Relaxed structures from a DFT study of the aqueous cleavage of the Sn-O bond of Sn(OH)3-OSn(OH)3 (a cluster model of SnO2) by HF; 1 further explicit water

They can include metastable forms and fragments. Learned potentials proposed many of the starting structures.

An intermediate (1 F, 9 H, 8 O and 2 Sn atoms, singlet), relaxed in B3LYP-D4 in a continuum of water:
20
pbc="F F F"
O -0.109 -1.813 1.222
Sn 1.427 -0.932 0.239
O 2.023 -2.465 -0.931
O 0.996 0.657 1.813
O 0.571 0.227 -1.132
Sn -1.12 1.226 -0.94
O -2.668 1.024 -2.157
O -1.145 1.997 0.916
O -2.09 -0.495 0.103
F -0.468 2.902 -1.831
O 3.251 -0.618 0.966
H -0.157 -2.759 1.007
H 1.307 -2.756 -1.519
H 0.201 1.234 1.614
H -2.652 1.717 -2.839
H -2.585 -1.082 -0.494
H -1.425 -1.081 0.593
H 1.744 1.263 1.949
H -0.985 2.955 0.908
H 3.886 -1.201 0.516

The products' complex (1 F, 9 H, 8 O and 2 Sn atoms, singlet), relaxed in B3LYP-D4 in a continuum of water:
20
pbc="F F F"
O 1.235 -0.449 1.589
Sn 0.109 2.179 -0.899
O -1.773 1.838 -0.426
O 0.52 0.679 -2.179
O 1.389 2.103 0.597
Sn -0.287 -1.643 1.091
O 0.448 -1.608 -0.958
O 0.019 -3.598 0.941
O -1.92 -0.793 0.322
F -1.028 -1.732 2.961
O 0.385 3.978 -1.658
H 0.496 -0.715 -1.448
H -1.863 0.887 -0.149
H 1.377 0.789 -2.626
H 1.306 -2.048 -1.085
H -0.179 -4.04 1.783
H -2.652 -0.828 0.961
H 1.305 -0.375 2.556
H -0.253 4.184 -2.363
H 1.366 1.19 0.987
